Simulation summary

Compound, Space group, Case, Theory, Density of states within about 0.2 eV of the Fermi level [states/eV per atom], Mean Fermi velocity [10⁵ m/s]
HgIn, "R-3m, rhombohedral", on the lattice of TlIn, MS2, 0.467, 11.58